[r2SCAN+U] Cs4Fe2O5 in C2/c: ΔH_f = -1.66 eV atom⁻¹
[DFT-r2SCAN] Y2Ni7Zn3 in P2/m: ΔH_f = -0.37 eV atom⁻¹
[DFT-r2SCAN] Hf4FeNi in I422: ΔH_f = -0.16 eV atom⁻¹
[r2SCAN+rVV10] Pd(BF4)F in C2/c: ΔH_f = -2.30 eV atom⁻¹